## tetragonal AsSiTe2Zr2 [P-4m2]
r2SCAN+rVV10 results
As 4p orbital occupancy per atom: 3.5
band center ε_4p − EF of occupied As states: -4.47 eV
Te 5s orbital occupancy per atom: 1.8
band center ε_5s − EF of occupied Te states: -11.63 eV
Te 5p orbital occupancy per atom: 4.4
band center ε_5p − EF of occupied Te states: -3.19 eV

## triclinic C17H11N2O4Re [P-1]
r2SCAN+rVV10 results
N 2p orbital occupancy per atom: 3.3
nitrogen 2p band centre (filled states only, valence band top at zero): -5.50 eV
H 1s orbital occupancy per atom: 0.7
hydrogen 1s band centre (filled states only, valence band top at zero): -6.55 eV
Re 5d orbital occupancy per atom: 5.7
rhenium 5d band centre (filled states only, valence band top at zero): -2.91 eV

## orthorhombic Cu5Pd5Sr2 [Pmmm]
r2SCAN results
Pd 4d orbital occupancy per atom: 9.6
band center ε_4d − EF of occupied Pd states: -2.57 eV
Cu 3d orbital occupancy per atom: 9.8
band center ε_3d − EF of occupied Cu states: -2.48 eV

## monoclinic At4Ba4Pb [C2/m]
r2SCAN+rVV10 results
Ba 5p orbital occupancy per atom: 6.0
barium 5p band centre (filled states only, valence band top at zero): -14.46 eV
Pb 6s orbital occupancy per atom: 1.8
lead 6s band centre (filled states only, valence band top at zero): -7.44 eV
Pb 6p orbital occupancy per atom: 4.6
lead 6p band centre (filled states only, valence band top at zero): -0.53 eV

## CeOsSi3 [I4mm]
r2SCAN results
Ce 5d orbital occupancy per atom: 2.4
band center ε_5d − EF of occupied Ce states: -3.19 eV
Ce 4f orbital occupancy per atom: 1.1
band center ε_4f − EF of occupied Ce states: -0.58 eV
Os 5d orbital occupancy per atom: 7.3
band center ε_5d − EF of occupied Os states: -3.01 eV

## triclinic C10H13Cl2NO4 [P-1]
r2SCAN+rVV10 results
N 2p orbital occupancy per atom: 3.7
nitrogen 2p band centre (filled states only, valence band top at zero): -7.80 eV
Cl 3p orbital occupancy per atom: 5.0
chlorine 3p band centre (filled states only, valence band top at zero): -3.59 eV

## trigonal As2CuSe [P3m1]
r2SCAN+rVV10 results
Cu 3d orbital occupancy per atom: 9.6
band center ε_3d − EF of occupied Cu states: -2.82 eV
As 4s orbital occupancy per atom: 1.8
band center ε_4s − EF of occupied As states: -10.94 eV
As 4p orbital occupancy per atom: 3.2
Se 4p orbital occupancy per atom: 4.7

## tetragonal CeMgNSb [P4/nmm]
r2SCAN results
Sb 5p orbital occupancy per atom: 4.4
antimony 5p band centre (filled states only, valence band top at zero): -2.18 eV
N 2p orbital occupancy per atom: 3.7
nitrogen 2p band centre (filled states only, valence band top at zero): -2.57 eV

## Ba2NiH6 [Cmce]
r2SCAN results
Ba 5p orbital occupancy per atom: 6.0
barium 5p band centre (filled states only, valence band top at zero): -12.45 eV
Ni 3d orbital occupancy per atom: 8.9
nickel 3d band centre (filled states only, valence band top at zero): -1.20 eV
H 1s orbital occupancy per atom: 1.5
hydrogen 1s band centre (filled states only, valence band top at zero): -2.81 eV

## monoclinic CoGa3Hf2 [Cm]
r2SCAN results
Hf 5d orbital occupancy per atom: 3.1
band center ε_5d − EF of occupied Hf states: -2.38 eV
Co 3d orbital occupancy per atom: 7.8
band center ε_3d − EF of occupied Co states: -1.90 eV
Ga 4s orbital occupancy per atom: 1.0
band center ε_4s − EF of occupied Ga states: -7.29 eV

## tetragonal Mn7N2Pt [P4/mmm]
r2SCAN results
Mn 3d orbital occupancy per atom: 5.5
band center ε_3d − EF of occupied Mn states: -3.44 eV
Pt 5d orbital occupancy per atom: 9.1
band center ε_5d − EF of occupied Pt states: -3.61 eV
N 2p orbital occupancy per atom: 4.4
band center ε_2p − EF of occupied N states: -6.35 eV

## C5H9ErN2O8 [C2221]
r2SCAN+rVV10 results
C 2p orbital occupancy per atom: 2.0
carbon 2p band centre (filled states only, valence band top at zero): -5.55 eV
O 2p orbital occupancy per atom: 4.7
oxygen 2p band centre (filled states only, valence band top at zero): -2.63 eV

## monoclinic PSe3Te [P21/c]
r2SCAN+rVV10 results
P 3p orbital occupancy per atom: 3.0
Te 5s orbital occupancy per atom: 1.9
tellurium 5s band centre (filled states only, valence band top at zero): -10.96 eV
Te 5p orbital occupancy per atom: 3.8
tellurium 5p band centre (filled states only, valence band top at zero): -2.84 eV
Se 4p orbital occupancy per atom: 4.3

## half-Heusler NbRuSb [F-43m]
r2SCAN results
Nb 4d orbital occupancy per atom: 4.1
niobium 4d band centre (filled states only, valence band top at zero): -2.08 eV
Ru 4d orbital occupancy per atom: 7.5
ruthenium 4d band centre (filled states only, valence band top at zero): -2.38 eV
Sb 5s orbital occupancy per atom: 1.4
antimony 5s band centre (filled states only, valence band top at zero): -10.06 eV

## CaNi2Cu10 [Fmmm]
r2SCAN results
Ni 3d orbital occupancy per atom: 9.0
band center ε_3d − EF of occupied Ni states: -1.67 eV
Cu 3d orbital occupancy per atom: 9.8
band center ε_3d − EF of occupied Cu states: -3.02 eV

## monoclinic GaPd3Sn [P21/m]
r2SCAN results
Sn 5s orbital occupancy per atom: 1.4
band center ε_5s − EF of occupied Sn states: -7.81 eV
Sn 5p orbital occupancy per atom: 2.5
band center ε_5p − EF of occupied Sn states: -3.94 eV

## tetragonal Ge2HfTaV2 [P4mm]
r2SCAN results
Hf 5d orbital occupancy per atom: 3.2
band center ε_5d − EF of occupied Hf states: -2.63 eV
Ta 5d orbital occupancy per atom: 4.1
band center ε_5d − EF of occupied Ta states: -2.49 eV
V 3d orbital occupancy per atom: 4.0
band center ε_3d − EF of occupied V states: -1.84 eV

## MnPd2Sn4 [R-3m]
r2SCAN results
Sn 5p orbital occupancy per atom: 2.6
band center ε_5p − EF of occupied Sn states: -3.16 eV

## monoclinic AgAlGa4 [C2/c]
r2SCAN results
Ag 4d orbital occupancy per atom: 9.7
band center ε_4d − EF of occupied Ag states: -5.44 eV
Ga 4s orbital occupancy per atom: 1.2
band center ε_4s − EF of occupied Ga states: -5.84 eV
Ga 4p orbital occupancy per atom: 2.0
band center ε_4p − EF of occupied Ga states: -4.08 eV

## W2Mn3Co [R-3m]
r2SCAN results
W 5d orbital occupancy per atom: 5.1
band center ε_5d − EF of occupied W states: -2.67 eV
Mn 3d orbital occupancy per atom: 5.8
band center ε_3d − EF of occupied Mn states: -2.81 eV
Co 3d orbital occupancy per atom: 7.8
band center ε_3d − EF of occupied Co states: -2.48 eV

## monoclinic O8W2Zr [C2/m]
r2SCAN+rVV10 results
Zr 4d orbital occupancy per atom: 1.6
zirconium 4d band centre (filled states only, valence band top at zero): -3.28 eV
W 5d orbital occupancy per atom: 3.1
tungsten 5d band centre (filled states only, valence band top at zero): -3.79 eV
O 2p orbital occupancy per atom: 4.8
oxygen 2p band centre (filled states only, valence band top at zero): -2.14 eV

## Ir2TiSn [I4/mmm]
r2SCAN results
Ir 5d orbital occupancy per atom: 8.1
band center ε_5d − EF of occupied Ir states: -3.52 eV
Ti 3d orbital occupancy per atom: 2.8
band center ε_3d − EF of occupied Ti states: -3.05 eV
Sn 5s orbital occupancy per atom: 1.3
band center ε_5s − EF of occupied Sn states: -9.49 eV

## hexagonal CGaV2 [P63/mmc]
r2SCAN results
C 2p orbital occupancy per atom: 3.3
band center ε_2p − EF of occupied C states: -4.69 eV

## trigonal CIn2NTi4 [P-3m1]
r2SCAN results
C 2p orbital occupancy per atom: 3.4
band center ε_2p − EF of occupied C states: -3.63 eV
N 2p orbital occupancy per atom: 4.1
band center ε_2p − EF of occupied N states: -5.68 eV